First-principles data

Formula & Space group & System & Functional & Remark & Result \\
\hline
Mg15BeSn15SiP32 & P-4 & - & r2SCANh & - & calculated bandgap 2.31 eV \\
Nb4MnAlSi2 & I4/mcm & - & DFT (r2SCAN) & - & incompressibility 175 GPa \\
Sr32RhSn15 & Im-3m & - & DFT (r2SCAN) & the magnetic order is undecided & magnetization M 0.02 μB per atom \\
NbMnFe2Sn8 & P422 & - & r2SCAN+rVV10 & - & incompressibility 84 GPa \\
Sc5Hf6N12 & Cmcm & (001) face & DFT (r2SCAN) & - & r²SCAN ΔE_ads(H) -0.61 eV \\
Y16AuGa15O48 & P-1 & - & r2SCANh & - & magnetization M 0.00 μB per atom \\
cadmium metatantalate & P4_2/mnm & interstitial helium atom (He_i) & DFT (r2SCAN) & - & binding energy for single-He insertion -1.08 eV; V(host + one He atom) − V(host) 1.5 Å^3; change in total magnetization of the cell upon insertion of one He atom 0.00 μ_B \\
Ta4HgBi2 & I4/mmm & - & DFT (r2SCAN) & - & average volume per atom 23.8 Å3/atom \\
LiGeS & R-3m & - & DFT (r2SCAN) & - & ΔHf -0.86 eV atom⁻¹ \\
NiMnSn2O6 & R-3 & - & r2SCAN+U & - & average volume per atom 11.6 Å3/atom \\
CsInS2 & C2/c & - & hybrid DFT (HSE06) & - & calculated minimum direct band gap 3.28 eV; density 3.97 g/cm³; E_compound − E_competing phases -78 meV/atom \\
Ta3MoS8 & Cm & - & r2SCAN+rVV10 & - & calculated bandgap 0.00 eV \\
Be3BPON4 & P2_1 & - & hybrid DFT (HSE06) & - & calculated bandgap 7.10 eV \\
DyAl3C3 & R3m & - & r2SCAN+rVV10 & - & incompressibility 167 GPa \\
Ga2AlS4 & R-3m & - & hybrid DFT (HSE06) & - & calculated bandgap 2.44 eV \\
Sr15HgW8O40 & P1 & - & DFT (r2SCAN) & - & magnetization M 0.00 μB per atom \\
Nb3C2HS & P-3m1 & compare: mixture & BEEF-vdW & - & E_f (BEEF-vdW) -0.573 eV atom⁻¹; formation energy uncertainty from the BEEF-vdW ensemble 0.141 eV atom⁻¹; ensemble uncertainty of the reaction energy for formation from the competing phases 16 meV/atom; share of ensemble functionals that energetically favor it over the mixture of competing phases 0.00 % \\
NiCuZnSn & F-43m & - & DFT (r2SCAN) & - & average volume per atom 14.0 Å3/atom \\
GaAlGeO5 & P2_1/c & - & DFT (r2SCAN) & - & rigidity modulus 132 GPa; Young's modulus 334 GPa \\
ZrVCu4 & F-43m & - & DFT (r2SCAN) & - & ΔHf -0.09 eV atom⁻¹ \\
LiZr2Ta2C3O2 & P2/m & - & DFT (r2SCAN) & - & average volume per atom 11.7 Å3/atom \\
RbTaTeO6 & P2/c & - & hybrid DFT (HSE06) & - & magnetization M 0.00 μB per atom \\
Be2GaAl3O8 & P21/c & - & an optimally tuned hybrid (PBE-based, with a spin-orbit correction) & - & excess of the minimum direct energy gap over Eg as predicted by the optimally tuned hybrid 0.00 eV \\
Ca2MgTiO5 & Ima2 & - & SCAN & - & calculated minimum direct band gap 2.85 eV \\
RbTl3Cr2V2Cl12 & Pm & (210) face & DFT (r2SCAN) & may be polar & surface energy γ 0.18 J/m² \\
MgHg2ZnSe4 & I-4 & (102) face & r2SCAN+rVV10 & - & surface energy γ 0.44 J/m² \\
ZnSbO3F & Immm & - & r2SCAN+rVV10 & - & magnetization M 0.00 μB per atom \\
Sc3SbO7 & C2221 & - & DFT-PBEsol & - & ΔHf -2.91 eV atom⁻¹ \\
CsSr3Mg7Al9N16 & P1 & - & hybrid DFT (HSE06) & - & calculated bandgap 3.66 eV \\
Ba2LaC10O3 & Pmmn & - & DFT (r2SCAN) & - & mean specific surface energy of the Wulff polyhedron 0.66 J/m²; Wulff area fraction of the main facet family 70 %; flatness of the Wulff construction 6.34; elongation ratio of the Wulff shape 1.14; Wadell sphericity of the Wulff polyhedron 0.55; formation energy ΔEf for a 5 nm crystallite -0.998 eV atom⁻¹ \\
chalcopyrite silver aluminium telluride & - & (110) face & r2SCAN+rVV10 & - & surface energy γ 0.43 J/m² \\
CdSeS & P2_13 & - & r2SCAN+rVV10 & - & ΔHf -0.47 eV atom⁻¹ \\